First-principles data

Crystal & Symmetry & Method & Remark & Result \\
\hline
Ni2MnFeO6 & R3, rhombohedral & r²SCAN+U & - & maximum magnetic moment on an individual atom 3.74 μB; magnetization 0.85 T; magnitude of the spin polarisation of the Fermi-level density of states 100 %; energy advantage of parallel spin alignment over the best alternative arrangement -31 meV per magnetic atom \\
La7Mo7O30 & R-3, rhombohedral & r²SCAN+U & the magnetic order is undecided & maximum magnetic moment on an individual atom 1.67 μB; magnetization 0.06 T \\
Ta4VC5 & I4/m, tetragonal & r2SCAN & - & maximum magnetic moment on an individual atom 1.14 μB; magnitude of the spin polarisation of the Fermi-level density of states 0.0 % \\
TcBe4C3 & R-3m, rhombohedral & r2SCAN & the magnetic order is undecided & maximum magnetic moment on an individual atom 1.01 μB; magnetization 0.00 T; magnitude of the spin polarisation of the Fermi-level density of states 0.0 %; energy advantage of parallel spin alignment over the best alternative arrangement -3.5 meV per magnetic atom \\
Ba3N4 & C2, monoclinic & r2SCAN & - & maximum magnetic moment on an individual atom 0.02 μB; magnetization 0.02 T; magnitude of the spin polarisation of the Fermi-level density of states 0.0 % \\
CaMn2N2 & P-3m1 & r2SCAN & - & maximum magnetic moment on an individual atom 3.45 μB; magnetization 0.00 T \\
Co4BeGaSi2 & P4/mmm, tetragonal & r2SCAN & - & maximum magnetic moment on an individual atom 0.71 μB; magnetization 0.00 T; magnitude of the spin polarisation of the Fermi-level density of states 0.0 %; energy advantage of parallel spin alignment over the best alternative arrangement -4.3 meV per magnetic atom \\
AgCrGeS4 & Pm, monoclinic & r2SCAN & - & maximum magnetic moment on an individual atom 2.66 μB; magnetization 0.00 T; energy advantage of parallel spin alignment over the best alternative arrangement -38 meV per magnetic atom \\